HSE06-D3(BJ)//r2SCAN+rVV10 gives the reaction Hf(CH3COO)3* + CH3COOH(g) → Hf(CH3COO)4* + H* (on O) at a top Hf atom (originally bonded to 6 O) on m-HfO2(-111), clean surface (simulation cell with a 1.31 nm² cross-section parallel to the surface) (remark: not checked against measurements; a state may be metastable; crowded by its periodic images; the last uptake includes an O atom's return to its site) a ligand uptake energy (negative = exothermic) of -0.54 eV. rev-vdW-DF2//r2SCAN+rVV10 predicts that the reaction Y* + F* + Al(CH3)3(g) → Y(CH3)* + AlF(CH3)2(g) at a top Y atom (originally bonded to 3 O and 3 F) on bixbyite-structure Y2O3(111) fluorinated to 3.1 F per nm² (simulation cell with a 1.94 nm² cross-section parallel to the surface) (remark: not checked against measurements) has a ligand uptake energy (negative = exothermic) of 0.88 eV. RPBE//r2SCAN+rVV10 predicts that the reaction Zr* + PMe3(g) → Zr(PMe3)* at a top Zr atom (originally bonded to already come out onto the surface, 6.4 Å from its site, and has 6 F) on m-ZrO2(-111) fluorinated to 18.0 F per nm² (with surface reconstruction, 1.33 nm² surface cell) (remark: not checked against measurements; a state may be metastable; the surface has many rebuilt forms, and lower ones may exist; the surface is metastable, as it has a lower form) has a ligand uptake energy (negative = exothermic) of 0.33 eV. ωB97M-V//r2SCAN+rVV10 predicts that the reaction Al(NMe2)2* + F* + HNMe2(g) → Al(NMe2)3* + HF(g) at a top Al atom (originally bonded to 5 F) on amorphous-phase AlF3 (simulation cell with a 1.39 nm² cross-section parallel to the surface) (remark: not checked against measurements; one site of one small amorphous model) has a ligand uptake energy (negative = exothermic) of 1.48 eV.